Simulation summary

monoclinic niobium triselenide (space group P21/m) by optB86b-vdW -> bulk modulus 45 GPa
half-Heusler BiPdEr by r2SCAN+rVV10 -> bulk modulus 94 GPa
hcp cadmium by PBE0 -> bulk modulus 52 GPa; vs lab value: bulk modulus 46.7 GPa (hcp)
hemimorphite (Zn4Si2O7(OH)2·H2O) by MS2 -> bulk modulus 85 GPa; vs lab value: bulk modulus 74 GPa (hemimorphite, single crystal, 298 K, adiabatic, Voigt-Reuss-Hill average from single-crystal moduli, Brillouin spectroscopy)